First-principles data

| crystal | case | method | remark | result |
|---|---|---|---|---|
| polar orthorhombic (Pca21) Hf0.5Zr0.5O2 with Ba on 6.25% of the cation sites and compensating vacancies on 3.12% of the O sites | (111) film, biaxial strain ε = 0%, one quasi-random cation arrangement in a Hf15Zr15Ba2O62 cell | r2SCAN meta-GGA | not checked against measurements | computed electronic band gap (counting any defect levels) 4.3 eV |
| attack of aqueous HF on Si(SiH3)3–H (molecular model of Si) with Si–H bond rupture | associative pathway, 4 additional explicit waters, etchant concentration 1 mol/L | r2SCAN-D4/SMD//B3LYP-D4 | this method missed its lab check; the vibrations don't confirm a saddle | relative Gibbs free energy of TS1 (Si-F bond forming and 2 H transfers, 25 °C, separated reactants set to zero) 85.7 kJ mol⁻¹ |